Relaxed structures from a DFT study of SiF3I adsorbed on Si-terminated Mo5Si3(110)

They can include metastable forms and reference structures, such as a clean host or a free molecule. Learned potentials proposed many of the starting structures, and made any amorphous part.

A slab (F3IMo30Si25), relaxed in rev-vdW-DF2 with the first 21 atoms held:
59
Lattice="10.0396 0 0 -0.743 10.012 0 0 0 25" pbc="T T F"
Si 9.141 0.834 6
Si 7.344 2.503 6
Si 5.547 4.172 6
Si 3.75 5.84 6
Si 1.953 7.509 6
Si 0.156 9.178 6
Mo 6.842 0.161 7.01
Mo 1.4 1.508 7.01
Mo 3.248 3.498 7.01
Mo 7.846 4.845 7.01
Mo -0.346 6.835 7.01
Mo 4.251 8.183 7.01
Si 4.121 0.834 7.129
Si 0.527 4.172 7.129
Si 6.973 7.509 7.129
Mo 8.93 2.409 8.058
Mo 5.758 2.597 8.058
Mo 5.335 5.746 8.058
Mo 2.164 5.935 8.058
Mo 1.741 9.083 8.058
Mo 8.61 9.272 8.058
Mo 5.005 0.014 9.429
Si 0.773 0.835 9.377
Si 7.471 0.832 9.375
Mo 3.24 1.653 9.429
Mo 1.415 3.348 9.41
Si 3.873 4.173 9.377
Si 7.224 4.18 9.389
Mo 7.86 6.685 9.444
Si 0.272 7.504 9.389
Si 3.629 7.505 9.375
Mo 6.088 8.33 9.415
Mo -0.358 4.993 9.452
Mo 8.926 2.437 10.73
Mo 5.747 2.583 10.723
Mo 5.357 5.743 10.736
Mo 2.136 5.936 10.73
Mo 1.754 9.095 10.723
Mo 8.614 9.251 10.736
Mo 6.835 0.147 11.721
Mo 1.408 1.516 11.724
Mo 3.241 3.49 11.724
Mo 4.265 8.191 11.721
Si 4.121 0.835 11.848
Si 0.581 4.122 11.783
Mo 7.836 4.84 11.844
Mo -0.342 6.845 11.844
Si 6.937 7.542 11.779
Si 9.143 0.843 12.734
Si 3.742 5.838 12.734
Si 7.313 2.461 12.774
Si 5.514 4.14 12.782
Si 1.993 7.543 12.774
Si 0.184 9.213 12.782
I 8.983 5.641 14.353
F 5.877 6.743 15.383
F 7.624 8.652 15.36
Si 7.385 7.12 15.669
F 7.687 6.862 17.204

A slab (F3IMo30Si25), relaxed in rev-vdW-DF2 with the first 21 atoms held:
59
Lattice="10.0396 0 0 -0.743 10.012 0 0 0 25" pbc="T T F"
Si 9.141 0.834 6
Si 7.344 2.503 6
Si 5.547 4.172 6
Si 3.75 5.84 6
Si 1.953 7.509 6
Si 0.156 9.178 6
Mo 6.842 0.161 7.01
Mo 1.4 1.508 7.01
Mo 3.248 3.498 7.01
Mo 7.846 4.845 7.01
Mo -0.346 6.835 7.01
Mo 4.251 8.183 7.01
Si 4.121 0.834 7.129
Si 0.527 4.172 7.129
Si 6.973 7.509 7.129
Mo 8.93 2.409 8.058
Mo 5.758 2.597 8.058
Mo 5.335 5.746 8.058
Mo 2.164 5.935 8.058
Mo 1.741 9.083 8.058
Mo 8.61 9.272 8.058
Mo 5.002 0.017 9.433
Si 0.775 0.836 9.378
Si 7.467 0.833 9.378
Mo 3.24 1.652 9.434
Mo 1.408 3.353 9.434
Si 3.872 4.171 9.378
Si 7.221 4.173 9.377
Mo -0.353 4.989 9.432
Mo 7.854 6.691 9.428
Si 0.278 7.508 9.377
Si 3.628 7.51 9.378
Mo 6.091 8.327 9.429
Mo 8.947 2.426 10.725
Mo 5.74 2.579 10.722
Mo 5.352 5.763 10.726
Mo 2.148 5.917 10.725
Mo 1.758 9.103 10.722
Mo 8.593 9.254 10.726
Mo 6.838 0.156 11.735
Mo 1.402 1.51 11.738
Mo 3.247 3.496 11.738
Mo 7.851 4.849 11.732
Mo -0.35 6.83 11.732
Mo 4.255 8.187 11.735
Si 6.973 7.508 11.84
Si 4.12 0.835 11.853
Si 0.528 4.171 11.854
Si 7.341 2.502 12.749
Si 1.953 7.512 12.749
Si 9.14 0.832 12.758
Si 5.549 4.172 12.755
Si 3.751 5.842 12.758
Si 0.155 9.175 12.755
F 8.358 4.485 15.687
F 0.075 6.349 15.699
I 7.003 7.521 15.681
Si 8.7 5.919 16.268
F 8.831 5.785 17.84

A slab (F3IMo30Si25), relaxed in rev-vdW-DF2 with the first 21 atoms held:
59
Lattice="10.0396 0 0 -0.743 10.012 0 0 0 25" pbc="T T F"
Si 9.141 0.834 6
Si 7.344 2.503 6
Si 5.547 4.172 6
Si 3.75 5.84 6
Si 1.953 7.509 6
Si 0.156 9.178 6
Mo 6.842 0.161 7.01
Mo 1.4 1.508 7.01
Mo 3.248 3.498 7.01
Mo 7.846 4.845 7.01
Mo -0.346 6.835 7.01
Mo 4.251 8.183 7.01
Si 4.121 0.834 7.129
Si 0.527 4.172 7.129
Si 6.973 7.509 7.129
Mo 8.93 2.409 8.058
Mo 5.758 2.597 8.058
Mo 5.335 5.746 8.058
Mo 2.164 5.935 8.058
Mo 1.741 9.083 8.058
Mo 8.61 9.272 8.058
Mo 5.002 0.017 9.433
Si 0.775 0.836 9.378
Si 7.467 0.833 9.378
Mo 3.24 1.652 9.434
Mo 1.408 3.353 9.434
Si 3.872 4.171 9.378
Si 7.221 4.173 9.377
Mo -0.353 4.989 9.432
Mo 7.854 6.691 9.428
Si 0.278 7.508 9.376
Si 3.628 7.51 9.378
Mo 6.091 8.327 9.429
Mo 8.946 2.426 10.726
Mo 5.739 2.579 10.722
Mo 5.352 5.763 10.726
Mo 2.148 5.916 10.725
Mo 1.758 9.103 10.722
Mo 8.593 9.254 10.726
Mo 6.837 0.156 11.735
Mo 1.402 1.509 11.738
Mo 3.246 3.496 11.738
Mo 7.851 4.85 11.733
Mo -0.349 6.831 11.73
Mo 4.255 8.187 11.735
Si 6.973 7.508 11.84
Si 4.12 0.835 11.853
Si 0.528 4.171 11.853
Si 7.34 2.501 12.75
Si 1.952 7.511 12.75
Si 9.139 0.832 12.757
Si 5.549 4.171 12.755
Si 3.752 5.841 12.758
Si 0.154 9.175 12.754
F 8.573 4.62 15.541
I 6.944 7.514 15.678
F 0.1 6.622 15.856
Si 8.734 6.019 16.268
F 8.759 5.752 17.828

A slab (F3IMo30Si25), relaxed in rev-vdW-DF2 with the first 21 atoms held:
59
Lattice="10.0396 0 0 -0.743 10.012 0 0 0 25" pbc="T T F"
Si 9.141 0.834 6
Si 7.344 2.503 6
Si 5.547 4.172 6
Si 3.75 5.84 6
Si 1.953 7.509 6
Si 0.156 9.178 6
Mo 6.842 0.161 7.01
Mo 1.4 1.508 7.01
Mo 3.248 3.498 7.01
Mo 7.846 4.845 7.01
Mo -0.346 6.835 7.01
Mo 4.251 8.183 7.01
Si 4.121 0.834 7.129
Si 0.527 4.172 7.129
Si 6.973 7.509 7.129
Mo 8.93 2.409 8.058
Mo 5.758 2.597 8.058
Mo 5.335 5.746 8.058
Mo 2.164 5.935 8.058
Mo 1.741 9.083 8.058
Mo 8.61 9.272 8.058
Mo 5.001 0.017 9.432
Si 0.776 0.835 9.378
Si 7.467 0.833 9.377
Mo 3.24 1.652 9.434
Mo 1.408 3.354 9.433
Si 3.873 4.17 9.378
Si 7.221 4.173 9.377
Mo -0.353 4.989 9.433
Mo 7.854 6.691 9.429
Si 0.278 7.508 9.377
Si 3.627 7.51 9.376
Mo 6.091 8.327 9.428
Mo 8.949 2.427 10.722
Mo 5.742 2.58 10.726
Mo 5.352 5.764 10.726
Mo 2.148 5.915 10.722
Mo 1.757 9.102 10.725
Mo 8.593 9.255 10.726
Mo 6.837 0.156 11.733
Mo 1.402 1.51 11.738
Mo 3.247 3.497 11.738
Mo 7.851 4.85 11.735
Mo -0.349 6.831 11.735
Mo 4.255 8.188 11.731
Si 6.972 7.51 11.84
Si 4.121 0.835 11.853
Si 0.528 4.171 11.853
Si 7.348 2.505 12.749
Si 1.953 7.507 12.75
Si 9.139 0.834 12.755
Si 5.549 4.173 12.757
Si 3.751 5.843 12.755
Si 0.154 9.176 12.758
F 6.292 0.39 15.603
I 7.015 7.421 15.668
F 3.867 8.479 15.789
Si 5.29 8.987 16.267
F 5.23 9.192 17.835
